Simulation summary

BaPdN [P42/mmc] was studied in PBEsol+DMFT, where its highest long-lived on-site d-electron moment in the paramagnetic (PM) phase equals 0.060 Bohr magnetons, its largest instantaneous d-electron local moment equals 0.781 Bohr magnetons and its m*/m_band equals 1.043. Within PBEsol+DMFT, BaMn2SbAs [I4mm, no. 107] (remark: not the ground state) is found to have a highest long-lived on-site d-electron moment in the paramagnetic (PM) phase of 2.926 Bohr magnetons and a largest instantaneous d-electron local moment of 3.237 Bohr magnetons. LaTi2Ir3 [P4/mmm, no. 123] was studied in PBEsol+DMFT, where its highest long-lived on-site d-electron moment in the paramagnetic (PM) phase equals 0.052 Bohr magnetons, its largest instantaneous d-electron local moment equals 1.539 Bohr magnetons and its m*/m_band equals 1.037. Within PBEsol+DMFT, ScZrRu2 [I4/mmm, no. 139] is found to have a highest long-lived on-site d-electron moment in the paramagnetic (PM) phase of 0.000 Bohr magnetons, a largest instantaneous d-electron local moment of 1.444 Bohr magnetons and a m*/m_band of 1.064.